[G₀W₀@r²SCAN (with r²SCAN's spin-orbit coupling added)] PRuSe (space group P2_1/c): computed minimum direct band gap (G0W0+SOC) = 1.22 eV, computed minimum direct gap minus fundamental gap from G0W0 with spin-orbit coupling = 0.58 eV
[G₀W₀@r²SCAN (with r²SCAN's spin-orbit coupling added)] GaO3Sc (space group P6_3cm): computed minimum direct band gap (G0W0+SOC) = 5.60 eV, computed minimum direct gap minus fundamental gap from G0W0 with spin-orbit coupling = 0.08 eV
[G₀W₀@r²SCAN (with r²SCAN's spin-orbit coupling added)] Ag2GeHgSSe3 (space group Cm): computed minimum direct band gap (G0W0+SOC) = 0.73 eV, computed minimum direct gap minus fundamental gap from G0W0 with spin-orbit coupling = 0.00 eV
[G₀W₀@r²SCAN (with r²SCAN's spin-orbit coupling added)] As2Te2S (space group C2/m): computed minimum direct band gap (G0W0+SOC) = 0.94 eV, computed minimum direct gap minus fundamental gap from G0W0 with spin-orbit coupling = 0.04 eV
[G₀W₀@r²SCAN (with r²SCAN's spin-orbit coupling added)] AsAuS (space group Pca2_1): computed minimum direct band gap (G0W0+SOC) = 1.01 eV, computed minimum direct gap minus fundamental gap from G0W0 with spin-orbit coupling = 0.27 eV
[G₀W₀@r²SCAN (with r²SCAN's spin-orbit coupling added)] Ba4Nb2O9 (space group P321): computed minimum direct band gap (G0W0+SOC) = 5.82 eV, computed minimum direct gap minus fundamental gap from G0W0 with spin-orbit coupling = 0.06 eV
[G₀W₀@r²SCAN (with r²SCAN's spin-orbit coupling added)] YBiO4 (space group P2/c): computed minimum direct band gap (G0W0+SOC) = 2.34 eV, computed minimum direct gap minus fundamental gap from G0W0 with spin-orbit coupling = 0.06 eV
[G₀W₀@r²SCAN (with r²SCAN's spin-orbit coupling added)] Ca6O8Zr (space group Fm-3m): computed minimum direct band gap (G0W0+SOC) = 6.82 eV, computed minimum direct gap minus fundamental gap from G0W0 with spin-orbit coupling = 0.00 eV
[G₀W₀@r²SCAN (with r²SCAN's spin-orbit coupling added)] alpha-GeTe (space group R3m): computed minimum direct band gap (G0W0+SOC) = 0.92 eV, computed minimum direct gap minus fundamental gap from G0W0 with spin-orbit coupling = 0.29 eV
[G₀W₀@r²SCAN (with r²SCAN's spin-orbit coupling added)] Sb2Se2Te (space group C2/m): computed minimum direct band gap (G0W0+SOC) = 0.63 eV, computed minimum direct gap minus fundamental gap from G0W0 with spin-orbit coupling = 0.16 eV
[G₀W₀@r²SCAN (with r²SCAN's spin-orbit coupling added)] O4PbZr (space group I4_1/a): computed minimum direct band gap (G0W0+SOC) = 3.06 eV, computed minimum direct gap minus fundamental gap from G0W0 with spin-orbit coupling = 0.00 eV
[G₀W₀@r²SCAN (with r²SCAN's spin-orbit coupling added)] P2Se3 (space group C2/m): computed minimum direct band gap (G0W0+SOC) = 0.75 eV, computed minimum direct gap minus fundamental gap from G0W0 with spin-orbit coupling = 0.22 eV